Crystal; Space group; System; Method; Result
intermetallic CoAgCu₂; Pmm2; -; DFT-LDA; "density of states within about 0.2 eV of the Fermi energy 0.781 states/eV per atom; spin polarization ratio near the Fermi energy -55.81 %; largest single-site spin moment (m_max) 1.616 Bohr magnetons"
antiperovskite Sc₃InN; Pm3̄m; -; TPSS; density of states within about 0.2 eV of the Fermi energy 0.487 states/eV per atom
Mg₂IrZnO₆ (magnesium iridium zinc oxide); R3; +1.5% shear strain between [11-20] and [0001]; optB88-vdW; density of states within about 0.2 eV of the Fermi energy 0.711 states/eV per atom
intermetallic Au₃AgSn₃; Cm; +1% biaxial strain in the (100) plane; r2SCAN meta-GGA; "density of states within about 0.2 eV of the Fermi energy 0.347 states/eV per atom; ΔE vs. the undeformed cell 1.107 meV per atom; mean in-plane stress (negative in compression) 0.724 GPa"
PtAg7; Fm-3m; -; DFT (PBEsol); density of states within about 0.2 eV of the Fermi energy 0.233 states/eV per atom
Hf₂TlC MAX phase; -; +3% uniaxial strain along [0001], other dimensions held; v2-sregTM; density of states within about 0.2 eV of the Fermi energy 0.240 states/eV per atom
intermetallic Sr₂RuAgZn₆; C2/m; -; HSE06 hybrid DFT; density of states within about 0.2 eV of the Fermi energy 0.318 states/eV per atom
Nb2MoO6; P-31m; -; DFT (PBEsol); density of states within about 0.2 eV of the Fermi energy 0.701 states/eV per atom